{"formula": "Ti", "sg": "No. 194", "case": "antimony diffusion by exchange with a vacancy, Ti-site substitutional–vacancy pair, vacancy also on the Ti site", "xc": "r²SCAN", "Sb magnetic moment in the lowest-energy configuration [μB]": 0, "relaxation volume in the lowest-energy state [Å³]": -2.5, "d_min(Sb-Ti) in the lowest-energy configuration [Å]": 2.87}
{"formula": "TaSi2", "sg": "No. 180", "case": "Sb_i diffusion", "xc": "r²SCAN", "Sb magnetic moment in the lowest-energy configuration [μB]": 0, "relaxation volume in the lowest-energy state [Å³]": 26.9, "d_min(Sb-Si) in the lowest-energy configuration [Å]": 2.69, "d_min(Sb-Ta) in the lowest-energy configuration [Å]": 2.69}